Formula & Symmetry & Method & Result \\
\hline
C17H15FO3S & P-1 & r²SCAN+rVV10 & computed direct gap E_g^dir 3.38 eV \\
C18H20B2F6MnN12Sb & P-1 & r²SCAN+rVV10 & boron 2p occupation number per atom 1.8; occupied B 2p band center relative to the valence band maximum -5.85 eV; carbon 2p occupation number per atom 2.8; occupied C 2p band center relative to the valence band maximum -5.71 eV; nitrogen 2p occupation number per atom 3.4; occupied N 2p band center relative to the valence band maximum -6.17 eV \\
Ca3Mn5Cl16 & Cm & r²SCAN+U+rVV10 & volume per atom 24.8 Å^3/atom \\
Cu1 S2 Y1 & P21/c & r2SCAN meta-GGA & V_zz(Y) -4.96 ×10²¹ V/m²; η of the EFG at Y 0.46; V_zz(Cu) 1.22 ×10²¹ V/m²; η of the EFG at Cu 0.75; Cu quadrupolar coupling constant C_Q (absolute value) 6.48 MHz; highest pure quadrupole resonance frequency of copper 3.53 MHz \\